Calculated properties

BaMnRhAs2 in #119 was studied in GGA-PBEsol, where its ρ equals 7.254 g/cm^3, its average nearest-neighbor distance equals 2.611 angstrom and its As–neighbour distance averaged over the 4 closest atoms equals 2.425 angstrom.
Within r2SCAN+D3(BJ), As substituting for Si in Sc2SiTe in R-3m (1 in 7) is found to have a substitution energy of -2.13 eV.
A (11-20)-oriented surface of MgCdSSe in #156 (film 8.3 angstroms in thickness) was studied in mBEEF (remark: doubtful: it includes the strain energy of another functional's geometry), where its surface formation energy equals 0.42 J/m2.
Oxygen at the nitrogen position (3-fold site) in a sheet of ditungsten trinitride (1-in-21 replacement) was studied in HSE06, where its density of states N(E) averaged over approximately EF ± 0.4 eV equals 0.214 states/eV per atom.
The (100) surface of CsCdAs in P4/nmm (6.9 Å film) was studied in GGA-PBEsol, where its IP equals 3.10 eV.
A neutral Ru vacancy in RuAgF6 in R-3 (32-atom cell) was studied in PBEsol+DMFT, where its maximum dynamically screened moment of a d shell in the paramagnetic state equals 2.690 μB and its highest instantaneous on-site magnetic moment of the d electrons equals 2.896 μB.
Within LDA, Ca3Ni2Ga4 in #12 (remark: doubtful: it includes the strain energy of another functional's geometry) is found to have an E_f of -0.47 eV per atom.
The (110) surface of MgY2Ag in P4/mmm (10.4 Å film) was studied in HSE06 (remark: doubtful: it includes the strain energy of another functional's geometry), where its surface formation energy equals 1.04 J/m2.
A neutral N vacancy (site 3 of 4) in KCN4HO5 in Cc (24-atom cell) was studied in DD-RSH-CAM, where its calculated energy of the lowest unoccupied state relative to the highest occupied state equals 6.156 eV, its total spin moment ms of the cell equals 1 μB and its maximum atom-resolved spin moment equals 0.612 μB.
Within r²SCAN, a neutral Ir-on-Rh antisite in Y2IrRh in P4/mmm (32-atom cell) is found to have an average outward relaxation of the first-neighbor shell around the defect of 0.000 angstrom and a maximum host-atom displacement Δr_max of 0.009 angstrom.
Ag substituting for Mg (12-fold site) in Mg2Si in Pnma (1 in 16) was studied in r²SCAN, where its substitution energy equals 0.34 eV.
Ti2GeO6 in #21 was studied in rigid-ion Morse (force field), where its bulk modulus B0 equals 98 GPa.
Within rev-vdW-DF2, the neutral rhodium vacancy (site 1 of 2) in Rh4PtAl5 in #123 (40-atom cell, μi = μi(pure element)) (remark: doubtful: it includes the strain energy of another functional's geometry) is found to have an E_f of 1.82 eV.
A neutral native nitrogen interstitial in YHf2Zr3N6 in #2 (36 atoms per supercell) was studied in SCAN+rVV10, where its density of states N(E) averaged over approximately EF ± 0.4 eV equals 0.253 states/eV per atom.
Within LDA, Sc2AlN in #194 (remark: doubtful: it includes the strain energy of another functional's geometry) is found to have an E_f of -1.39 eV per atom.
A (0 0 1)-oriented surface of Ir2Rh in #141 (film 22.9 angstroms in thickness) was studied in LDA, where its density of states N(E) averaged over approximately EF ± 0.2 eV equals 1.121 states/eV per atom.
Within HSE06, antimony at the tin position in K2SrSnBr6 in #146 (1-in-4 replacement) is found to have a calculated maximum gap around the Fermi energy of 1.938 eV, a calculated energy of the lowest unoccupied state relative to the highest occupied state of 1.938 eV, a total spin moment ms of the cell of 1 μB and a maximum atom-resolved spin moment of 0.466 μB.
Nickel at the tantalum position in Ba3SrTa2O9 in #164 (1-in-4 replacement) was studied in optPBE-vdW (remark: doubtful: it includes the strain energy of another functional's geometry), where its substitution energy equals 9.91 eV.
PdAuCuSn4 in #10 was studied in HSE06, where its density of states N(E) averaged over approximately EF ± 0.4 eV equals 0.323 states/eV per atom and its mixing energy relative to Pd2CuSn4 and Au2CuSn4 in the R-3m structure equals -1.888 meV atom⁻¹.
Within GGA-PBEsol, Sc4BiTeS2 in #47 is found to have a volume per atom of 21.6 Å3/atom.
The (010) surface of Hf2NbAl in Cmcm (9.9 Å film) was studied in TM (remark: doubtful: it includes the strain energy of another functional's geometry), where its surface formation energy equals 2.43 J/m2.
Rh3Cu4 in #139 was studied in SG4 (remark: doubtful: it includes the strain energy of another functional's geometry), where its E_f equals 0.06 eV per atom.
Boron at the carbon position (site 1 of 4) in SnSi7C8 in #5 (1-in-24 replacement) was studied in mBEEF (remark: doubtful: it includes the strain energy of another functional's geometry), where its substitution energy equals 2.32 eV.
A (1 0 0)-oriented surface of CaPtAl in #129 (film 4.2 angstroms in thickness) was studied in HSE06, where its calculated VBM–CBM gap equals 0.00 eV.
A (1 1 0)-oriented surface of CrCo2Ge Heusler alloy (film 4.0 angstroms in thickness) was studied in BEEF-vdW, where its magnetic moment per atom equals 0.57 μ_B/atom.
Within r²SCAN, Yb substituting for Ca (site 1 of 2) in Ca2InGaN2 in P4mm (1 in 8) (remark: doubtful: a missing or small moment may come from starting with too little spin, or none) is found to have a substitution energy of -0.75 eV.
LaScZrPt2 in #22 was studied in r²SCAN, where its volume per atom equals 23.1 Å3/atom.
A sheet of HfZrSSe3 in Cm (1 layer) was studied in HSE06@PBE, where its electron affinity (EA) equals 4.77 eV.
Within HSE06, the (110) surface of Sc2CrF8 in C2/m (5.1 Å film) is found to have a calculated VBM–CBM gap of 4.56 eV.
Within GGA-PBEsol, Co3Pd3Ni in #160 is found to have a density of states N(E) averaged over approximately EF ± 0.2 eV of 1.273 states/eV per atom, a DOS spin polarization near EF of -66.96 % and a maximum atom-resolved spin moment of 1.849 μB.
Within HSE12s+SOC, a (1 0 0)-oriented surface of Zr2PdH2 in #139 (film 7.9 angstroms in thickness) (remark: doubtful: it includes the strain energy of another functional's geometry) is found to have a surface formation energy of 1.77 J/m2.
The neutral titanium vacancy in Hf3TiC2N2 in #123 (32 atoms per supercell) was studied in HSE06, where its density of states N(E) averaged over approximately EF ± 0.4 eV equals 0.170 states/eV per atom.